With ωB97M-V//r2SCAN+rVV10, we obtain for atomic H adsorbed on fluorinated monoclinic HfO2(001), with 7.6 bridging F per nm² (coverage of 0.95 × 10¹⁴ cm⁻²) (remark: not checked against measurements; one of several forms of this termination; the surface is metastable, as it has a lower form) an adsorption energy (negative if bound) of -0.59 eV and an adsorption energy (against half a free H2 molecule) of 1.76 eV.
Calculations on TiCl3 adsorbed on N/Ti-terminated TiN(100) with optB88-vdW//rev-vdW-DF2 (remark: the same calculation in rev-vdW-DF2 missed its lab check) yield an adsorption energy (negative if bound) of -3.41 eV and a formation energy (against Ti(s), HCl(g) and H2(g)) of -6.33 eV.
Calculations on C2H6 adspecies on the Al termination of Al3Ti(110) with optB88-vdW//rev-vdW-DF2 (remark: the same calculation in rev-vdW-DF2 missed its lab check) yield an adsorption energy (negative if bound) of -0.25 eV and a formation energy (against CH4(g) and H2(g)) of 0.46 eV.
Calculations on SiHMe3 adsorbed on Si(110), with one H on each top Si atom (coverage 0.80 per nm², intact) with r2SCAN+rVV10 (remark: not checked against measurements) yield an adsorption energy (negative if bound) of -0.27 eV.
With HSE06-D3//r2SCAN+rVV10, we obtain for InMe2Cl adsorbed on α-cristobalite SiO2(101) with 4.9 single silanols per nm² (adsorbed without dissociation, 0.61/nm²) (remark: the same calculation in r2SCAN+rVV10 missed its lab check; counts from the monomer, though the vapour can be largely dimers) an adsorption energy (negative if bound) of -1.28 eV.
With HSE06-D3//r2SCAN+rVV10, we obtain for InMe3 adsorbed on amorphous Al2O3 with 7.2 F per nm² (adsorbed without dissociation, 0.90/nm²) (remark: not checked against measurements; one small patch, and a learned potential made the glass; the surface is metastable, as it has a lower form; at best metastable, as a reacted form is lower in r2SCAN+rVV10; a bond of the surface opens) an adsorption energy (negative if bound) of -0.98 eV.
Calculations on PF3 adsorbed on the Rh(111) surface precovered with 2.0 × 10^14 CN/cm² (surface cell area 1.01 nm²) with r2SCAN+rVV10//rev-vdW-DF2 (remark: the same calculation in rev-vdW-DF2 missed its lab check on clean surfaces; the slab's lower magnetic state isn't used) yield an adsorption energy (negative if bound) of -2.26 eV and a change in adsorption energy from the clean surface (positive if weaker) of 0.02 eV.
With RPA+rSE@PBEsol//r2SCAN+rVV10, we obtain for AlMe3 adsorbed on bare β-Si3N4(0001) (adsorbed without dissociation, 0.67/nm²) (remark: not checked against measurements; counts from the monomer, though the vapour can be largely dimers; the surface is metastable, as it has a lower form; at best metastable, as a reacted form is lower in r2SCAN+rVV10) an adsorption energy (negative if bound) of -2.63 eV.